Sulfur substituting for carbon in 4H-silicon carbide (4H polytype, hexagonal (h) C site, neutral, 1e20 defects/cm³) was studied in HSE06 (partly with r²SCAN force constants) + T-matrix and Boltzmann transport (remark: the same calculation in r2SCAN missed its lab check; from a small supercell, whose images affect the defect strongly), where its 300 K lattice thermal conductivity k_⊥c equals 269 W/m·K and its κ_ph(300 K) along c equals 241 W/m·K.